With r2SCAN+U, we obtain for FePrGe2O7 (space group P2_1/c, #14) a formation energy from the elements of -2.33 eV per atom. With r2SCAN+rVV10, we obtain for CeScI6 (space group P-31m) a formation energy from the elements of -1.48 eV per atom. With r2SCAN+rVV10, we obtain for CdK2GeSe4 (space group I-4, #82) a formation energy from the elements of -0.92 eV per atom. With r²SCAN, we obtain for Co5Fe (space group P-62m, #189) a formation energy from the elements of 0.06 eV per atom. Calculations on FeYB2 (space group Pnma, #62) with r²SCAN yield a formation energy from the elements of -0.42 eV per atom. Calculations on NpZnBaO5 (space group C2/c, #15) with r²SCAN yield a formation energy from the elements of -2.80 eV per atom. With r2SCAN+U, we obtain for SrVF5 (space group C2/c) a formation energy from the elements of -3.65 eV per atom. With r2SCAN+rVV10, we obtain for C12H32Br2CuO10 (space group P-1, #2) a formation energy from the elements of -0.50 eV per atom.